compound, space group, case, expt., theory, remark, result
α-NiMoO4, C2/m, "Ga substituting for Ni (site 1 of 2), 1 in 4", "undoped NiMoO4 (C2/m): optical gap = 2.81 eV (powder, UV-Vis diffuse reflectance)", r2SCAN, -, computed widest band gap in the vicinity of the Fermi level 1.819 eV; computed gap between the highest occupied and lowest unoccupied levels 0.000 eV
ordered CdS0.6Te0.4, Cm, -, -, PBEsol, -, computed gap between the highest occupied and lowest unoccupied levels 0.000 eV
Ga13N2, R-3m, -, -, r2SCAN, -, heat of formation 0.0 eV atom⁻¹
InGa2N2As, Imm2, "(010) surface, 7.3 Å film", -, r2SCAN, -, mean density of states in a window of roughly ±0.2 eV centred on E_F 0.132 states/eV per atom
Cu3SbTe4, I-42m, "(100) facet, 9.0-Å-thick slab", -, LDA, doubtful: it includes the strain energy of another functional's geometry, γ_surf 0.6 J m⁻²
Na4FeO3, Cc, -, -, TM, -, computed widest band gap in the vicinity of the Fermi level 0.431 eV; computed gap between the highest occupied and lowest unoccupied levels 0.431 eV
AlOCl, Pca21, "sheet, 2 layers", -, MACE-MPA-0+D3(BJ) (machine-learned potential), -, cleavage energy E_cl 0.0 J m⁻²
SrPb2Te3, C2/m, "Bi substituting for Pb, 1 in 10", -, optB88-vdW, doubtful: it includes the strain energy of another functional's geometry, ΔE_sub 1.2 eV